Computed values

bare Ru(0001) versus amorphous SiO2 with 4.1 OH per nm², initial uptake of RuO4 after the inhibitor CF3COOH (100 Pa; a full layer wherever it stays), precursor at 10 Pa by transition-state theory on optB88-vdW//r²SCAN+rVV10 (no better than guessing on published processes) (remark: r2SCAN+rVV10 missed its lab check on sticking probabilities; first steps on ideal surfaces, not a film's selectivity; one patch of a glass that a learned potential made; the limits are for a further step that takes 1 s or no time; the slab has a lower form; this approach missed its lab check on selectivity) -> lower bound on log10(r_uptake on Ru(0001) / r_uptake on SiO2) at 150 °C -26.8, upper bound for the uptake rate on Ru(0001) relative to that on SiO2, as log10, at 150 °C -14.8